First-principles data

formula; theory; remark; population of 1-fold O sites as a share of all O [%]; population of 2-fold O sites as a share of all O [%]; population of 3-fold O sites as a share of all O [%]; population of 4-fold O sites as a share of all O [%]
amorphous In–W mixed oxide, In:W = 5:1 in at.%; r2SCAN; "a learned potential made the glass; not checked against measurements"; 0; 18; 47; 34